Computed values

| Compound | Symmetry | System | Theory | Remark | Result |
|---|---|---|---|---|---|
| Sr2NbO4 | I4/mmm, tetragonal | (100) surface plane, 8.0 Å film | r²SCAN | - | average DOS within approximately ±0.2 eV of the Fermi level 0.332 states/eV per atom |
| SrLa2ZrO6 | R3, rhombohedral | - | r²SCAN | - | cell parameter a 6.034 Å; lattice parameter c 15.25 Å |
| BaVSn2F8 | P-1 | (010) surface, 11.0 Å film | GGA-PBEsol | - | EA 2.50 eV |
| CaRuRhC2 | I-4m2, tetragonal | (100) surface plane, 14.8 Å film | SOGGA | - | work function 4.66 eV |
| Sc2IrNiPt2 | C2/m, monoclinic | - | GGA-PBEsol | - | average DOS within approximately ±0.4 eV of the Fermi level 0.840 states/eV per atom; G_VRH 88.85 GPa; Young's modulus (Voigt–Reuss–Hill average) 232.2 GPa; max. Γ phonon freq. (computed cell) 326.2 cm⁻¹; Voigt-Reuss-Hill Poisson ratio ν_VRH 0.307; longitudinal wave speed cL in a polycrystal 4.996 km s⁻¹ |
| Ti2AgAl3 | R-3m | neutral Al vacancy, 24-atom cell | GGA-PBEsol | - | average DOS within approximately ±0.4 eV of the Fermi level 0.870 states/eV per atom; spin polarisation of the electronic states near the Fermi level -10.42 % |
| TaAl2 | Pnma, orthorhombic | zirconium incorporated on the tantalum sublattice, 1 in 8 | optB86b-vdW | doubtful: it includes the strain energy of another functional's geometry | ΔE_sub -0.67 eV |
| Cs2Rb2Na8AsP3 | Fmm2 | - | r2SCAN+D3(BJ) | doubtful: it includes the strain energy of another functional's geometry | formation energy referenced to the Pmm2 phases of CsRbNa4As2 and CsRbNa4P2 -0.528 meV/atom |
| Ca6SeTe5 | C2/m, monoclinic | (010) surface plane, 19.8 Å film | vdW-DF3-opt2 | - | EA 3.29 eV |
| YScCr2O8 | I-4m2, tetragonal | (100) surface plane, 6.9 Å film | GGA-PBEsol | - | γ_surf 0.50 J m⁻² |
| CsRbBr2F2 | I4mm | - | HSE | - | theoretical direct gap Eg,dir 3.887 eV |
| WTiO4 | Pmc2_1, orthorhombic | - | OFR2 | - | average DOS within approximately ±0.4 eV of the Fermi level 0.475 states/eV per atom |
| Y3CoAl3Sn2 | P-62m, hexagonal | (10-10) surface plane, 6.2 Å film | r2SCAN+rVV10 | doubtful | average DOS within approximately ±0.2 eV of the Fermi level 0.666 states/eV per atom |
| LaNiO3 | R-3c, rhombohedral | germanium incorporated on the nickel sublattice, 1 in 8 | r²SCAN | - | cell parameter a 5.438 Å; lattice parameter c 13.13 Å; average distance from the dopant site to its 6 nearest neighbors 1.896 Å; per-atom volume change ΔV/V0 0.764 % |
| CaIrGaAl | C2/m, monoclinic | (001) surface plane, 14.2 Å film | GGA-PBEsol | - | average DOS within approximately ±0.2 eV of the Fermi level 0.501 states/eV per atom |
| Y5GaAl4 | P4/mmm | (101) surface, 10.5 Å film | HISS | - | theoretical band-gap energy 0.00 eV |
| CuAuO2 | P6_3/mmc, hexagonal | nitrogen incorporated on the oxygen sublattice, 1 in 16 | GGA-PBEsol | doubtful | ΔE_sub 2.43 eV |
| PtTeSe4 | P-1, triclinic | two-dimensional structure, 1 layer | rVV10 | doubtful | CBM effective mass 0.51 m_e |
| In7GaP2As6 | Pmm2, orthorhombic | neutral gallium-on-arsenic antisite defect (site 2 of 4), 32-atom cell | r2SCAN+rVV10 | doubtful: the moment doesn't fit the electron count, so bands are partly filled on this k-mesh | cell spin magnetic moment 0.602 Bohr magnetons; largest on-site spin moment 0.106 Bohr magnetons |
| Li2HgSiSe4 | Pmn2_1, orthorhombic | - | GGA-PBEsol | - | average volume per atom 23.8 Å³/atom |
| RhPtNi2 | P4mm, tetragonal | - | vdW-DF2 | doubtful: it includes the strain energy of another functional's geometry | heat of formation 0.17 eV atom⁻¹ |
| VMnFeAl | F-43m | - | GGA-PBEsol | - | B0 225 GPa |
| Mn2RuSn | F-43m | (110) surface, 6.4 Å film | GGA-PBEsol | - | work function 4.52 eV |
| ordered Sn0.5Ge0.0625Si0.4375 | P-4, tetragonal | indium incorporated on the tin sublattice (site 2 of 4), 1 in 16 | optB88-vdW | doubtful: it includes the strain energy of another functional's geometry | ΔE_sub 0.19 eV |
| Ti3TaAl4 | C2/m, monoclinic | zinc incorporated on the aluminum sublattice (site 1 of 2), 1 in 16 | r2SCAN+SOC | - | average DOS within approximately ±0.4 eV of the Fermi level 0.698 states/eV per atom |
| NbS2Br2 | C2/m, monoclinic | two-dimensional structure, 3 layers | r2SCAN+D3(BJ) | - | cleavage energy 0.27 J m⁻² |
| NpAl4 | C2/c, monoclinic | zinc incorporated on the aluminum sublattice (12-fold site), 1 in 24 | r²SCAN | not the ground state | average DOS within approximately ±0.4 eV of the Fermi level 0.449 states/eV per atom; spin polarisation of the electronic states near the Fermi level 16.02 %; cell spin magnetic moment 24.09 Bohr magnetons; largest on-site spin moment 3.719 Bohr magnetons |
| ThZrTiO6 | Cm, monoclinic | (010) surface plane, 5.8 Å film | HSE | - | theoretical direct gap Eg,dir 5.069 eV |
| ScCoAl5 | P4/mmm, tetragonal | iron incorporated on the cobalt sublattice, 1 in 4 | optB88-vdW | - | average DOS within approximately ±0.4 eV of the Fermi level 0.362 states/eV per atom |
| Rb2LaOsO6 | Fm-3m, cubic | - | HSE | - | average DOS within approximately ±0.2 eV of the Fermi level 0.378 states/eV per atom |
| AuBi2As | - | film, in (11-20) orientation,, about 10 Å thick (on the ordered crystal's own axes) | GGA-PBEsol | - | work function 4.38 eV |
| GaBAs2 | I-42d, tetragonal | neutral gallium self-interstitial, 64-atom cell, from the pure elements | r²SCAN | doubtful | energy of formation 4.98 eV |